Task: estimate the optB88-vdW result for TiMoSe2Te2 (space group P-6m2).
Answer: atomic volume 24.9 Å³ per atom

Q: What does DFT (LDA) give for trigonal Mo2SSe2Te (space group #156) (under biaxial strain of +1.5% in the (0001) plane, other dimensions fixed)?
A: The CBM effective mass is 0.63 mₑ.

Q: What does SevenNet-0+D3(BJ) (machine-learned potential) give for Mg2SiO4 (space group Pbam)?
A: The E_form is -2.81 eV/atom.
When Mg2SiO4 (Pnma) is measured, the formation enthalpy is -2174 kJ/mol, or -3.2189 eV/atom (298 K).

Task: estimate the SevenNet-0 (machine-learned potential) result for Fe2PtCo (space group I4/mmm) (remark: without LO-TO splitting).
Answer: top zone-centre optical mode 211 1/cm